DFT results

Within PET-MAD-S 1.6 (machine-learned potential), Ag4TiGeSe2Te4 [#8] is found to have a G_VRH of 9.63 GPa, a polycrystalline Young's modulus (Hill) of 26.98 GPa, a ν (Hill average) of 0.400, an isotropic aggregate V_P of 3.174 km s⁻¹, a transverse acoustic velocity v_T in polycrystalline form of 1.295 km s⁻¹ and a Θ_D (elastic) of 141.4 K.
Within MACE-MPA-0 (machine-learned potential), SrMgSSe [#160] is found to have a G_VRH of 28.28 GPa, a polycrystalline Young's modulus (Hill) of 71.98 GPa, a single-crystal elastic constant C11 of 87.44 GPa, a single-crystal elastic constant C12 of 39.93 GPa, a single-crystal elastic constant C13 of 31.11 GPa and a single-crystal elastic constant C33 of 95.56 GPa.
Cd3Hg2ZnSe6 [P3m1] was studied in GGA-PBEsol, where its G_VRH equals 15.34 GPa, its polycrystalline Young's modulus (Hill) equals 41.98 GPa, its single-crystal elastic constant C11 equals 72.45 GPa, its single-crystal elastic constant C12 equals 44.46 GPa, its single-crystal elastic constant C13 equals 38.81 GPa and its single-crystal elastic constant C33 equals 90.61 GPa.
Within WC, Mg2GeTe4 [#121] (lattice fixed to that of Mg2SiTe4) (remark: doubtful: the differences between the cells may be largely numerical noise or rounding) is found to have a G_VRH of 6.62 GPa, a polycrystalline Young's modulus (Hill) of 18.19 GPa, a single-crystal elastic constant C11 of 43.53 GPa, a single-crystal elastic constant C12 of 13.17 GPa, a single-crystal elastic constant C13 of 24.18 GPa and a single-crystal elastic constant C33 of 22.89 GPa.
HfTi2Cr2N5 [R3m] was studied in SevenNet-l3i5 (machine-learned potential), where its G_VRH equals 42.32 GPa, its polycrystalline Young's modulus (Hill) equals 118.6 GPa, its single-crystal elastic constant C11 equals 272.3 GPa, its single-crystal elastic constant C12 equals 174.7 GPa, its single-crystal elastic constant C13 equals 154.6 GPa and its single-crystal elastic constant C33 equals 293.4 GPa.
Ca2TaPt4Si3 [#115] was studied in SevenNet-0 (machine-learned potential), where its G_VRH equals 28.29 GPa, its polycrystalline Young's modulus (Hill) equals 79.86 GPa, its single-crystal elastic constant C11 equals 177.0 GPa, its single-crystal elastic constant C12 equals 122.7 GPa, its single-crystal elastic constant C13 equals 138.8 GPa and its single-crystal elastic constant C33 equals 212.0 GPa.
Y2Ni2O7 [#227] was studied in PET-OMAD-S (machine-learned potential), where its G_VRH equals 101.3 GPa, its polycrystalline Young's modulus (Hill) equals 260.3 GPa, its single-crystal elastic constant C11 equals 320.6 GPa, its single-crystal elastic constant C12 equals 141.8 GPa, its single-crystal elastic constant C44 equals 110.1 GPa and its ν (Hill average) equals 0.285.
CaMgAg2Al2 [P-3m1] was studied in SevenNet-0 (machine-learned potential) (remark: doubtful: it relaxed to a cell whose proportions differ from the given one's by over 8%), where its G_VRH equals 16.50 GPa, its polycrystalline Young's modulus (Hill) equals 44.51 GPa, its single-crystal elastic constant C11 equals 102.3 GPa, its single-crystal elastic constant C12 equals 54.31 GPa, its single-crystal elastic constant C13 equals 39.67 GPa and its single-crystal elastic constant C33 equals 41.17 GPa.
L12 Fe3Pt [#221] was studied in PET-OMat-S (machine-learned potential), where its G_VRH equals 38.85 GPa, its polycrystalline Young's modulus (Hill) equals 106.2 GPa, its single-crystal elastic constant C11 equals 153.9 GPa, its single-crystal elastic constant C12 equals 122.9 GPa, its single-crystal elastic constant C13 equals 122.5 GPa and its single-crystal elastic constant C33 equals 157.4 GPa.
Sc5FePd4 [#123] was studied in SevenNet-l3i5 (machine-learned potential), where its G_VRH equals 17.05 GPa, its polycrystalline Young's modulus (Hill) equals 48.74 GPa, its single-crystal elastic constant C11 equals 141.1 GPa, its single-crystal elastic constant C12 equals 97.61 GPa, its single-crystal elastic constant C13 equals 103.3 GPa and its single-crystal elastic constant C33 equals 152.4 GPa.
BaIr2Ga5 [#71] was studied in SevenNet-0 (machine-learned potential), where its G_VRH equals 10.68 GPa, its polycrystalline Young's modulus (Hill) equals 29.98 GPa, its ν (Hill average) equals 0.403, its isotropic aggregate V_P equals 2.736 km s⁻¹, its transverse acoustic velocity v_T in polycrystalline form equals 1.102 km s⁻¹ and its Θ_D (elastic) equals 135.7 K.
Within PET-MAD-S 1.6+D3(BJ) (machine-learned potential), Ne [#225] is found to have a G_VRH of 1.39 GPa, a polycrystalline Young's modulus (Hill) of 3.72 GPa, a single-crystal elastic constant C11 of 4.57 GPa, a single-crystal elastic constant C12 of 3.66 GPa, a single-crystal elastic constant C44 of 2.79 GPa and a ν (Hill average) of 0.343.
NbMo2SiC4 [#156] (P3m1 ordering, 30% unlike pairs) was studied in PET-OMat-S (machine-learned potential), where its G_VRH equals 47.01 GPa, its polycrystalline Young's modulus (Hill) equals 130.7 GPa, its single-crystal elastic constant C11 equals 261.5 GPa, its single-crystal elastic constant C12 equals 133.9 GPa, its single-crystal elastic constant C13 equals 163.3 GPa and its single-crystal elastic constant C33 equals 379.7 GPa.
ordered LaPd2As1.5Sb0.5 [#115] was studied in PET-OMat-S (machine-learned potential), where its G_VRH equals 25.76 GPa, its polycrystalline Young's modulus (Hill) equals 71.23 GPa, its single-crystal elastic constant C11 equals 127.8 GPa, its single-crystal elastic constant C12 equals 75.75 GPa, its single-crystal elastic constant C13 equals 94.47 GPa and its single-crystal elastic constant C33 equals 131.6 GPa.
Within PET-OMat-S (machine-learned potential), ordered Mg0.25Hg0.75S0.25Te0.75 [#160] is found to have a G_VRH of 12.65 GPa, a polycrystalline Young's modulus (Hill) of 33.97 GPa, a single-crystal elastic constant C11 of 56.83 GPa, a single-crystal elastic constant C12 of 27.10 GPa, a single-crystal elastic constant C13 of 23.41 GPa and a single-crystal elastic constant C33 of 61.93 GPa.
KLiMnCl6 [P312] was studied in MACE-MPA-0 (machine-learned potential), where its G_VRH equals 5.24 GPa, its polycrystalline Young's modulus (Hill) equals 13.62 GPa, its single-crystal elastic constant C11 equals 22.76 GPa, its single-crystal elastic constant C12 equals 9.40 GPa, its single-crystal elastic constant C13 equals 6.12 GPa and its single-crystal elastic constant C33 equals 15.58 GPa.
Within PET-OMAD-S (machine-learned potential), Pb2MgSn2S5 [R-3m] is found to have a G_VRH of 27.93 GPa, a polycrystalline Young's modulus (Hill) of 72.37 GPa, a single-crystal elastic constant C11 of 88.33 GPa, a single-crystal elastic constant C12 of 35.57 GPa, a single-crystal elastic constant C13 of 48.95 GPa and a single-crystal elastic constant C33 of 89.16 GPa.
Within PET-OMat-S (machine-learned potential), ScPt5As [#123] (lattice fixed to that of YPt5As) is found to have a G_VRH of 50.37 GPa, a polycrystalline Young's modulus (Hill) of 134.9 GPa, a single-crystal elastic constant C11 of 205.0 GPa, a single-crystal elastic constant C12 of 112.3 GPa, a single-crystal elastic constant C13 of 107.6 GPa and a single-crystal elastic constant C33 of 194.6 GPa.
Cu3AsS4 [I-42m] was studied in PET-OMAD-S (machine-learned potential), where its G_VRH equals 28.81 GPa, its polycrystalline Young's modulus (Hill) equals 77.38 GPa, its single-crystal elastic constant C11 equals 105.3 GPa, its single-crystal elastic constant C12 equals 71.38 GPa, its single-crystal elastic constant C13 equals 70.76 GPa and its single-crystal elastic constant C33 equals 103.7 GPa. Experiment gives Cu3AsS4 (phase not stated) a shear modulus of 47.5 GPa (298 K, ultrasound) and a Young's modulus of 132 GPa (298 K).
Within SevenNet-l3i5 (machine-learned potential), Co2Ru2Ni3 [R3m] is found to have a G_VRH of 79.61 GPa, a polycrystalline Young's modulus (Hill) of 209.9 GPa, a single-crystal elastic constant C11 of 333.6 GPa, a single-crystal elastic constant C12 of 135.2 GPa, a single-crystal elastic constant C13 of 111.7 GPa and a single-crystal elastic constant C33 of 346.7 GPa.
Ni9GeSb2 [#123] was studied in PET-OMat-S (machine-learned potential), where its G_VRH equals 71.51 GPa, its polycrystalline Young's modulus (Hill) equals 188.8 GPa, its single-crystal elastic constant C11 equals 252.5 GPa, its single-crystal elastic constant C12 equals 134.5 GPa, its single-crystal elastic constant C13 equals 137.1 GPa and its single-crystal elastic constant C33 equals 250.0 GPa.
Pd2NiGa [P4/mmm] was studied in PET-OMat-S (machine-learned potential), where its G_VRH equals 57.75 GPa, its polycrystalline Young's modulus (Hill) equals 154.9 GPa, its single-crystal elastic constant C11 equals 228.3 GPa, its single-crystal elastic constant C12 equals 123.2 GPa, its single-crystal elastic constant C13 equals 140.3 GPa and its single-crystal elastic constant C33 equals 194.9 GPa.
Within SevenNet-0 (machine-learned potential), RuFeCo4 [#47] is found to have a G_VRH of 81.47 GPa, a polycrystalline Young's modulus (Hill) of 220.6 GPa, a ν (Hill average) of 0.354, an isotropic aggregate V_P of 6.079 km s⁻¹, a transverse acoustic velocity v_T in polycrystalline form of 2.890 km s⁻¹ and a Θ_D (elastic) of 433.4 K.
CsLaCdSe3 [Cmcm] was studied in PET-MAD-S 1.6+D3(BJ) (machine-learned potential), where its G_VRH equals 14.00 GPa, its polycrystalline Young's modulus (Hill) equals 34.81 GPa, its ν (Hill average) equals 0.243, its isotropic aggregate V_P equals 2.828 km s⁻¹, its transverse acoustic velocity v_T in polycrystalline form equals 1.647 km s⁻¹ and its Θ_D (elastic) equals 169.1 K.
Within MACE-MPA-0 (machine-learned potential), Zr6GeBi2 [P-62m] (P-62m order with 42% unlike pairs) is found to have a G_VRH of 48.63 GPa, a polycrystalline Young's modulus (Hill) of 126.8 GPa, a single-crystal elastic constant C11 of 169.9 GPa, a single-crystal elastic constant C12 of 81.12 GPa, a single-crystal elastic constant C13 of 80.04 GPa and a single-crystal elastic constant C33 of 147.3 GPa.
SrB6 [#221] was studied in LDA, where its G_VRH equals 117.7 GPa, its polycrystalline Young's modulus (Hill) equals 283.7 GPa, its single-crystal elastic constant C11 equals 447.3 GPa, its single-crystal elastic constant C12 equals 17.24 GPa, its single-crystal elastic constant C44 equals 76.70 GPa and its ν (Hill average) equals 0.206.
RuPd5 [C2/m] was studied in MACE-MPA-0 (machine-learned potential), where its G_VRH equals 64.85 GPa, its polycrystalline Young's modulus (Hill) equals 171.9 GPa, its ν (Hill average) equals 0.325, its isotropic aggregate V_P equals 4.641 km s⁻¹, its transverse acoustic velocity v_T in polycrystalline form equals 2.361 km s⁻¹ and its Θ_D (elastic) equals 319.0 K.
TiRh [P4/mmm] was studied in PET-OMat-S (machine-learned potential), where its G_VRH equals 53.61 GPa, its polycrystalline Young's modulus (Hill) equals 146.6 GPa, its single-crystal elastic constant C11 equals 272.1 GPa, its single-crystal elastic constant C12 equals 126.4 GPa, its single-crystal elastic constant C13 equals 156.5 GPa and its single-crystal elastic constant C33 equals 237.7 GPa.
Within PET-OMat-S (machine-learned potential), Ni2CuAl [#123] is found to have a G_VRH of 80.03 GPa, a polycrystalline Young's modulus (Hill) of 207.4 GPa, a single-crystal elastic constant C11 of 249.8 GPa, a single-crystal elastic constant C12 of 111.1 GPa, a single-crystal elastic constant C13 of 146.6 GPa and a single-crystal elastic constant C33 of 214.8 GPa.
Within MACE-MPA-0 (machine-learned potential), SnCdSSe [#10] is found to have a G_VRH of 19.60 GPa, a polycrystalline Young's modulus (Hill) of 52.84 GPa, a ν (Hill average) of 0.348, an isotropic aggregate V_P of 3.808 km s⁻¹, a transverse acoustic velocity v_T in polycrystalline form of 1.837 km s⁻¹ and a Θ_D (elastic) of 211.8 K.
Within MACE-MPA-0 (machine-learned potential), PuSn3 [Pm-3m] (remark: not the ground state) is found to have a G_VRH of 32.09 GPa, a polycrystalline Young's modulus (Hill) of 84.44 GPa, a single-crystal elastic constant C11 of 108.3 GPa, a single-crystal elastic constant C12 of 60.26 GPa, a single-crystal elastic constant C44 of 38.98 GPa and a ν (Hill average) of 0.316.
Within SevenNet-l3i5 (machine-learned potential), Ag2Cu5 [I4/mmm] (started as I4/mmm) is found to have a G_VRH of 24.77 GPa, a polycrystalline Young's modulus (Hill) of 69.39 GPa, a single-crystal elastic constant C11 of 133.8 GPa, a single-crystal elastic constant C12 of 101.7 GPa, a single-crystal elastic constant C13 of 114.5 GPa and a single-crystal elastic constant C33 of 121.0 GPa.